Q: What does DFT (PBEsol) give for Be4CdTe5 (beryllium cadmium telluride) (I-4m2)?
A: The conduction-band effective mass is 0.38 mₑ.

Q: What does TASK give for LiAgSc2S4 (lithium silver scandium sulfide) (I-4)?
A: The conduction-band effective mass is 1.16 mₑ.

Q: What does r2SCAN meta-GGA give for NiRbAsF6 (P3) (remark: doubtful)?
A: The conduction-band effective mass is 7.92 mₑ.

Task: estimate the DFT (PBEsol) result for LiTiPtTl (F-43m) (remark: doubtful: two programs disagree under PBEsol).
Answer: conduction-band effective mass 3.35 mₑ

Task: estimate the r2SCAN meta-GGA result for NbAu3Se2STe (Cm).
Answer: conduction-band effective mass 0.26 mₑ

Q: What does SCAN give for Cd3PbS2Te2 (P3m1)?
A: The conduction-band effective mass is 0.20 mₑ.

Task: estimate the r2SCAN meta-GGA result for CaCsBrCl2 (P4/mbm).
Answer: conduction-band effective mass 0.73 mₑ

Q: What does r2SCAN meta-GGA give for BeZnGe2Sb3P (P1) (remark: doubtful)?
A: The conduction-band effective mass is 0.20 mₑ.

Task: estimate the GLLB-SC result for Sr2SbBr (R-3m).
Answer: conduction-band effective mass 0.45 mₑ

Task: estimate the mBEEF result for MgPb3Se3Te (R3m).
Answer: conduction-band effective mass 1.71 mₑ

Task: estimate the DFT-LDA result for Na2AgAuF8 (sodium silver gold fluoride) (Fmmm) (remark: doubtful).
Answer: conduction-band effective mass 2.21 mₑ

Q: What does TASK give for La2PtO2 (I4/mmm)?
A: The conduction-band effective mass is 0.41 mₑ.